When the gas-phase abstraction TaH3Cp2 + O → TaH2Cp2 + OH is calculated with ωB97M-V on a saddle from the learned potential OrbMol-v2 (remark: not checked against measurements; DFT didn't confirm this saddle; strong spin-orbit coupling is left out), the relative electronic energy of the TS, triplet path, referenced to infinitely separated reactants is -54.9 kJ mol⁻¹.
We ran DFT (r2SCAN) on the Ta-N pair (Ta_{W}–N_{S}) in tungstenite (tungsten(IV) sulfide) (P63/mmc) (2H polytype, at the measured lattice, charge 0, Cs symmetry, local vibrational mode: the 4th highest of 4, mostly of atoms other than the defect's N, in a phonon gap) and found that its mode KE fraction on one W at 1.99 Å from defect N (higher of 2 values) is 0.28, its fraction of the mode's kinetic energy on a W atom 1.99 Å from the defect's N atom (smaller fraction of 2 such atoms) is 0.27 and its mode KE fraction on one Ta (2.03 Å from defect N) is 0.21.
We ran hybrid DFT (HSE06) on Si substituting for C near the SiO2/4H-SiC interfaces on the (0001) and (000-1) faces, model 3 (z = 5.8 Å on the 4H-SiC side of interface 2 (C-face (000-1) 4H-SiC against SiO2), bonded to 4 Si atoms) (remark: one site in one model; this method missed its lab check) and found that its isotropic hyperfine coupling constant A_iso of the 29Si nucleus with the most spin density, charge state +1 is -2.9 MHz.
When a V_O–F pair near the SiO2/GaN heterointerface on the polar faces (interface 1, GaN (0001) (Ga face)/amorphous SiO2, d = 1.2 Å into the SiO2) is calculated with DFT (r2SCAN) (remark: one site in one model; shallow levels aren't counted), the charge state stable throughout the band gap of GaN is 1 e.